Q: What does hybrid DFT (HSE06) give for LaBiGa2O6 (Cmc21)?
A: The calculated least direct gap is 4.76 eV.

Q: What does DFT (r2SCAN) give for UCoC (P4_2/mmc)?
A: The net moment is 0.36 μB per atom.

Q: What does DFT (r2SCAN) give for B2 ScIr (Pm-3m)?
A: The density is 11.88 g/cm³, the energy above competing phases is -122 meV/atom, the cohesive energy is 6.70 eV/atom and the states at Fermi level is 0.19 per eV per atom.

Task: estimate the HSE06, as a correction to r²SCAN+rVV10 result for a (001) slab of TaIBr3 (C2/m) (against: TiO2).
Answer: ionisation energy by HSE06 6.51 eV and electron affinity by HSE06 4.71 eV